{"compound": "a-InGaZnO₄ at a low density of 5.24 g/cm³", "system": "O atom (bonded to 2 Ga and 1 Zn at 1.83 to 1.97 Å), melt-quench model no. 5, without defects", "method": "LAK on r2SCAN geometries", "remark": "such values missed their lab check; a learned potential made the glass", "C_Q(¹⁷O) [MHz]": 4.47}